Formula; Space group; Method; Remark; Magnetic moment per atom [μB per atom]
Ti3VO8; C222; r2SCAN+U+rVV10; the magnetic order is undecided; 0.08